Computed values

| Compound | Symmetry | Case | Functional | Remark | Result |
|---|---|---|---|---|---|
| amorphous W65P35 | - | melt-quenched, atoms at rest | r²SCAN + Kubo-Greenwood on PBEsol geometries | this method missed its lab check on glasses; a learned potential made the glass | residual resistivity 175 μΩ cm |
| amorphous gallium zinc oxide with an atomic Ga:Zn ratio of 1:5 | - | O atom (bonded to 4 Zn at 1.92 to 2.18 Å), melt-quench model no. 2, without defects | HSE06 on r²SCAN geometries | such values missed their lab check; a learned potential made the glass | quadrupole coupling C_Q of ¹⁷O -1.86 MHz |
| cubic lithium metal (Li) | Fm-3m | - | DFT-r2SCAN | not checked against measurements | share of the projected density of states at the Fermi level (Li s orbitals) 64 %; share of the projected density of states at the Fermi level (Li p orbitals) 36 % |
| gaseous BCl(NH2) | - | name: amidochloroboron | ωB97M-V without VV10//ωB97X-D3(BJ) | not checked against measurements | mean static electronic polarizability 6.27 Å³ |
| a shorted capacitor of tetragonal (P4mm) BaTiO3 (001) between RuO2-ended SrRuO3(001) electrodes | - | 17 cation planes thick, ending in BaO, cubic perovskite SrRuO3 strained to fit the film, abrupt single-domain model, with Sr in place of all the outermost cations at its top interface, polarized away from the top interface, at the interface that the polarization points away from | r²SCAN+rVV10 | not checked against measurements | areal density of contacts from the film's Sr to the electrode's Ru 25.4 per nm²; shortest length of contacts from the film's Sr to the electrode's Ru 3.44 Å; mean length of contacts from the film's Sr to the electrode's Ru 3.44 Å; areal density of contacts from the film's Sr to the electrode's Sr 6.4 per nm²; shortest length of contacts from the film's Sr to the electrode's Sr 3.93 Å; mean length of contacts from the film's Sr to the electrode's Sr 3.93 Å |
| clean TiN(100) surface | - | ordered monolayer of the amine C6H7N (R-NH2 → RNH2*, R = phenyl) | optB88-vdW on rev-vdW-DF2 geometries | this kind of calculation missed its lab check | packing density with the lowest energy per molecule (out of 3.2, 3.74 and 4.48) 3.20 molecules/nm² |
| thermal ALD of CoSi2 on Si-terminated CoSi2(111) from Co(Me-amd)2, then Si2H6 | - | doses: 10 Pa for 2 s then 100 Pa for 10 s, with 5 s purges, Me-amd: N,N'-dimethylacetamidinate | a mean-field microkinetic model on r²SCAN+rVV10//rev-vdW-DF2 (worse than guessing on published processes) | this model missed its lab check; growth from the precursor alone may be false; the precursor already loosens a ligand as it lands; the model has no sink for the precursor's carbon, so any that stays limits growth; the precursor may be bound too weakly, as this method favours another spin; no growth of CoSi2, with solid C favoured; that may be false, as this functional puts deposition too far uphill; not yet steady | net Co growth per cycle (100 °C) 0.017 atoms/nm²; net Si growth per cycle (100 °C) 0.017 atoms/nm² |
| amorphous mixed oxide of indium, gallium and zinc in the atomic proportions 2:1:3 | - | O atom (neighbours Zn at 1.99 Å (which has 4 O), In at 2.18 Å (5 O), In at 2.20 Å (4 O), In at 2.21 Å (6 O); 3.35 Å from the defect) at an O vacancy holding one H (charge 0; as H on metal; the missing O was bonded to 2 In and 2 Zn; nearest metals Zn at 1.9 Å, In at 2.0 Å, Zn at 2.0 Å, In at 2.5 Å and In at 3.5 Å) | DFT-r2SCAN | a learned potential made the glass; it may ionize in a larger cell; this form is never the stable one in HSE06 | net s spin on the atom (in its PAW sphere) 0.014 electrons; net p spin on the atom (in its PAW sphere) 0.057 electrons |